DFT results

Task: estimate the PBEsol at r2SCAN's lattice result for the N_O–V_O complex in hafnon (HfSiO4) (q = +2, point group Cs).
Answer: d(N–Si) at the defect 1.762 Å